First-principles data

kesterite Ag₂ZnSiS₄; HSE; V/N: 21.1 Å^3/atom
tetragonal Hf-Zr-Cd-Ag compound HfZrCdAg (P4mm, no. 99); optB86b-vdW; density of states within about 0.2 eV of the Fermi energy: 0.481 states/eV per atom; avg. Fermi velocity vF: 4.543 10⁵ m/s
monoclinic F1 O2 Pb1 Sc1 (P2₁/m, no. 11); r²SCAN; E_form: -2.90 eV/atom
CoRh2Pt (I-4m2); TPSS; calculated band-gap energy: 0.00 eV
monoclinic Ba2 Sb2 Se5 (P2₁/c, no. 14); GGA-PBEsol; hole effective mass (harmonic mean over directions): 0.504 m0; Hill-averaged shear modulus GH: 12.48 GPa; aggregate Young's modulus Y (VRH): 31.47 GPa; Poisson's ratio (Hill): 0.261; longitudinal sound speed in the polycrystalline material: 2.663 km/s
orthorhombic NiGe (Pnma, no. 62), +3% [010] uniaxial strain; SevenNet-0 (machine-learned potential); strain-induced change in total energy: 1.801 meV per atom; uniaxial stress (tension positive): 1.522 GPa
monoclinic sodium lithium titanium oxide Na₂Li₂TiO₄ (C2/m, no. 12), same cell size and shape as Na₂Li₂HfO₄; TASK; calculated band-gap energy: 3.65 eV
TiGe2O6 (P-31m); TM; calculated band-gap energy: 2.21 eV